Computed values

Q: What does harmonic transition-state theory on rev-vdW-DF2 give for Al(CH₃)₃_ads + MoOF₄_ads → Al(CH₃)₃F_ads + MoOF₃_ads over Mo(110) (remark: this method missed its lab check on barriers; the barrier may be too low, as DFT didn't follow the whole path)?
A: The log10 of the site-normalized forward rate constant in s⁻¹ at unit coverages, 200 °C is 10.4, the log10 of the site-normalized forward rate constant in s⁻¹ at unit coverages, 300 °C is 10.9, the log10 of the site-normalized forward rate constant in s⁻¹ at unit coverages, 400 °C is 11.3 and the log₁₀(k_−1/s⁻¹), reverse step, per site with θ = 1 for each reacting adsorbate, T = 300 °C is 6.4.

Task: estimate the ωB97X-D3(BJ) result for gaseous MnS⁻ (septet, anion of: manganese monosulfide) (remark: a ground state's spin is unsure).
Answer: zero-point vibrational energy (ZPVE) 0.028 eV and harmonic vibrational wavenumber 456 cm⁻¹